r²SCAN gives a substitutional Ga impurity at the Mg site (10-fold site) in Mg4AuSn [R-3m, No. 166] (site fraction 1/16) (remark: doubtful) a substitutional energy of 0.16 eV.